| Formula | Space group | Method | Density [g/cm³] | Average distance from each atom to its closest neighbor [angstrom] | Lattice parameter a [angstrom] | c [angstrom] | d_avg (W site to first-shell neighbours) [angstrom] |
|---|---|---|---|---|---|---|---|
| W5Ta4Co | #123 | DFT-PBEsol | 17.80 | 2.724 | 3.192 | 15.58 | 2.742 |